{"formula": "Mo3WS8", "sg": "Pmm2", "case": "-0.8% biaxial strain in the (010) plane", "xc": "PBE+D3(BJ)", "d_max from Mo to its first coordination shell [Å]": 2.400, "out-of-plane strain ε_⊥ for the (010) orientation [%]": 0.277}